{"formula": "CaGa2SiN4", "sg": "I-42m, no. 121", "xc": "TASK", "reciprocal of the direction-averaged inverse hole effective mass [m_e]": 1.035}
{"formula": "Sr2SnS3", "sg": "C2/c, no. 15", "xc": "rev-vdW-DF2", "remark": "doubtful", "reciprocal of the direction-averaged inverse hole effective mass [m_e]": 0.568}
{"formula": "MgZn2SeTe2", "sg": "P3m1", "xc": "LDA", "reciprocal of the direction-averaged inverse hole effective mass [m_e]": 0.242, "Voigt–Reuss–Hill shear modulus [GPa]": 20.80, "Young's modulus E in the Hill approximation [GPa]": 55.13, "elastic stiffness c11 [GPa]": 84.11, "elastic stiffness c12 [GPa]": 36.48}
{"formula": "silver dicyanamide", "sg": "Cmcm, no. 63", "xc": "r2SCAN+D3(BJ)", "remark": "doubtful", "reciprocal of the direction-averaged inverse hole effective mass [m_e]": 1.097}
{"formula": "MgPb4S4Se", "sg": "C2/m, no. 12", "xc": "r2SCAN+rVV10", "reciprocal of the direction-averaged inverse hole effective mass [m_e]": 0.225}
{"formula": "CsRbHfBr6", "sg": "I-4, no. 82", "xc": "r²SCAN", "remark": "doubtful", "reciprocal of the direction-averaged inverse hole effective mass [m_e]": 1.313, "Voigt–Reuss–Hill shear modulus [GPa]": 6.69, "Young's modulus E in the Hill approximation [GPa]": 16.94, "maximum zone-centre phonon frequency ω_max of the modelled cell [cm⁻¹]": 202.1, "enthalpy of mixing ΔH_mix from the I4/m end members Rb2HfBr6 and Cs2HfBr6 [meV per atom]": 1.430, "ν_VRH": 0.266}
{"formula": "CaAl2P2", "sg": "R-3m, no. 166", "xc": "r²SCAN", "reciprocal of the direction-averaged inverse hole effective mass [m_e]": 0.242}
{"formula": "PbSi4C5", "sg": "I-4, no. 82", "xc": "r²SCAN", "reciprocal of the direction-averaged inverse hole effective mass [m_e]": 1.039}
{"formula": "SrGaAlS4", "sg": "P4/nbm, no. 125", "xc": "mBEEF", "reciprocal of the direction-averaged inverse hole effective mass [m_e]": 0.989}
{"formula": "LaAgSe2", "sg": "P2/m, no. 10", "xc": "vdW-DF2", "reciprocal of the direction-averaged inverse hole effective mass [m_e]": 0.489}
{"formula": "Rb2TeS2", "sg": "Cmc2_1, no. 36", "xc": "LDA", "reciprocal of the direction-averaged inverse hole effective mass [m_e]": 0.506}
{"formula": "In2GaAlSb4", "sg": "I-4", "xc": "r²SCAN", "reciprocal of the direction-averaged inverse hole effective mass [m_e]": 0.086}
{"formula": "NaAlBiH", "sg": "P63mc", "xc": "vdW-DF-cx", "reciprocal of the direction-averaged inverse hole effective mass [m_e]": 0.151}
{"formula": "YInSc2Al2N6", "sg": "Cm, no. 8", "xc": "GGA-PBEsol", "reciprocal of the direction-averaged inverse hole effective mass [m_e]": 0.531, "Voigt–Reuss–Hill shear modulus [GPa]": 125.0, "Young's modulus E in the Hill approximation [GPa]": 310.6, "maximum zone-centre phonon frequency ω_max of the modelled cell [cm⁻¹]": 666.2, "enthalpy of mixing ΔH_mix from the C2/m end members YScAlN3 and InScAlN3 [meV per atom]": -1.137, "ν_VRH": 0.242}
{"formula": "KMgRhH6", "sg": "F-43m", "xc": "r2SCAN+SOC", "remark": "doubtful", "reciprocal of the direction-averaged inverse hole effective mass [m_e]": 2.376}
{"formula": "HfZrSn2S8", "sg": "C2/m, no. 12", "xc": "GGA-PBEsol", "reciprocal of the direction-averaged inverse hole effective mass [m_e]": 0.337, "Voigt–Reuss–Hill shear modulus [GPa]": 24.67, "Young's modulus E in the Hill approximation [GPa]": 61.14, "ν_VRH": 0.239, "polycrystalline longitudinal sound velocity [km s⁻¹]": 3.958}
{"formula": "LiNa3I4", "sg": "I-42m, no. 121", "xc": "MS-B86bl", "reciprocal of the direction-averaged inverse hole effective mass [m_e]": 1.412}
{"formula": "BAl3P3As", "sg": "P3m1", "xc": "WC", "reciprocal of the direction-averaged inverse hole effective mass [m_e]": 0.331}
{"formula": "Pb4Br4ICl3", "sg": "Cm", "xc": "HSE06", "remark": "doubtful", "reciprocal of the direction-averaged inverse hole effective mass [m_e]": 1.833}
{"formula": "Ca4NPTe", "sg": "Cmcm, no. 63", "xc": "GGA-PBEsol", "reciprocal of the direction-averaged inverse hole effective mass [m_e]": 0.301, "Voigt–Reuss–Hill shear modulus [GPa]": 36.16, "Young's modulus E in the Hill approximation [GPa]": 89.31, "ν_VRH": 0.235, "polycrystalline longitudinal sound velocity [km s⁻¹]": 5.568}
{"formula": "In4Se3S", "sg": "Pm", "xc": "MS-B86bl", "reciprocal of the direction-averaged inverse hole effective mass [m_e]": 0.246}
{"formula": "Cs6OTeS", "sg": "P3m1, no. 156", "xc": "r²SCAN", "remark": "doubtful", "reciprocal of the direction-averaged inverse hole effective mass [m_e]": 1.729}
{"formula": "K2Sb2SSe3", "sg": "P1, no. 1", "xc": "GAM", "reciprocal of the direction-averaged inverse hole effective mass [m_e]": 1.991, "Voigt–Reuss–Hill shear modulus [GPa]": 7.12, "Young's modulus E in the Hill approximation [GPa]": 17.84, "ν_VRH": 0.252, "polycrystalline longitudinal sound velocity [km s⁻¹]": 2.498, "transverse sound velocity v_t of the polycrystalline aggregate [km s⁻¹]": 1.438}
{"formula": "TiSi6C7", "sg": "R3m", "xc": "r²SCAN", "reciprocal of the direction-averaged inverse hole effective mass [m_e]": 0.785}
{"formula": "AgAlGeS4", "sg": "I-4, no. 82", "xc": "r²SCAN", "reciprocal of the direction-averaged inverse hole effective mass [m_e]": 1.277}
{"formula": "SbPO5", "sg": "P4/nmm, no. 129", "xc": "AK13", "remark": "doubtful", "reciprocal of the direction-averaged inverse hole effective mass [m_e]": 2.646}
{"formula": "Mg2CdZnSe4", "sg": "I-42m, no. 121", "xc": "PBEsol+D3(BJ)+U", "reciprocal of the direction-averaged inverse hole effective mass [m_e]": 0.348}
{"formula": "GaAl2SbAs2", "sg": "Imm2, no. 44", "xc": "LDA", "reciprocal of the direction-averaged inverse hole effective mass [m_e]": 0.175, "Voigt–Reuss–Hill shear modulus [GPa]": 38.02, "Young's modulus E in the Hill approximation [GPa]": 96.34, "ν_VRH": 0.267, "estimated Vickers hardness (empirical correlation) [GPa]": 5.742}
{"formula": "K2CdSnS4", "sg": "C2, no. 5", "xc": "TASK", "reciprocal of the direction-averaged inverse hole effective mass [m_e]": 1.325}
{"formula": "SnGe2Si3N8", "sg": "R-3m, no. 166", "xc": "LDA", "reciprocal of the direction-averaged inverse hole effective mass [m_e]": 1.125, "Voigt–Reuss–Hill shear modulus [GPa]": 201.1, "Young's modulus E in the Hill approximation [GPa]": 477.0, "elastic stiffness c11 [GPa]": 558.7, "elastic stiffness c12 [GPa]": 126.4}
{"formula": "MgHg4Te5", "sg": "R3m, no. 160", "xc": "HSE06", "remark": "doubtful: the gap is so narrow that the bands may be inverted", "reciprocal of the direction-averaged inverse hole effective mass [m_e]": 0.072}
{"formula": "In2GaAl2N5", "sg": "R3m", "xc": "r²SCAN", "reciprocal of the direction-averaged inverse hole effective mass [m_e]": 0.446}